Calculations on the double Shockley-type stacking fault (DSSF) with Zhdanov notation (5,1) on (0001) in CSi [P63mc, hexagonal] (6H polytype, Zhdanov notation read towards the Si face) with HSE06 on r²SCAN geometries (remark: not checked against measurements) yield a fault energy per unit area of 19.4 mJ/m². With PBEsol on r²SCAN geometries, we obtain for the intrinsic stacking fault on the (111) plane of an fcc Au0.917Pd0.083 random solid solution (unsegregated) (remark: the same calculation in r2SCAN missed its lab check) a stacking fault energy (SFE) of 52.0 mJ/m². With r2SCAN, we obtain for the CTB on (111) in AsB [F-43m, cubic] (rotational twin, free-hole concentration 10×10²⁰ cm⁻³) (remark: not checked against measurements) a fault energy per unit area of 14.8 mJ/m². Calculations on the intrinsic stacking fault on the (111) plane of an fcc Al0.917Cu0.083 random solid solution (unsegregated) with PBEsol on r²SCAN geometries (remark: the same calculation in r2SCAN missed its lab check) yield a stacking fault energy (SFE) of 166 mJ/m². Calculations on the I1 stacking fault on (0001) in InN [P63mc, hexagonal] (free-electron density of 10×10²⁰ /cm³) with HSE06 on r²SCAN geometries (remark: not checked against measurements; the cell has little or no gap) yield a fault energy per unit area of 43.6 mJ/m². Calculations on the (110) APB in BN [F-43m, cubic] (laterally shifted from the ideal geometry, n = 10×10²⁰ cm⁻³) with r2SCAN (remark: not checked against measurements) yield a fault energy per unit area of 6143 mJ/m². With LDA on r²SCAN geometries, we obtain for the I1 stacking fault on (0001) in Ge [P63/mmc, hexagonal] (remark: not checked against measurements) a fault energy per unit area of -42.2 mJ/m². With r2SCAN, we obtain for the SISF on (111) in Al3Sc [Pm-3m, cubic] (fault vector 1/3[-1-12], 3% tensile strain normal to the plane, including work against the constant stress) (remark: this method missed its lab check) a fault energy per unit area of 251 mJ/m².